Calculated properties

1. HfTi<sub>3</sub>O<sub>8</sub> [Immm]: PBEsol0 (remark: doubtful: it includes the strain energy of another functional's geometry) alloy formation enthalpy from the P42/mnm parent compounds TiO<sub>2</sub> and HfO<sub>2</sub> 21.49 meV/atom
2. Janus PtSSe [P3m1]: LDA (remark: doubtful: it includes the strain energy of another functional's geometry) formation energy from the elements -0.47 eV atom⁻¹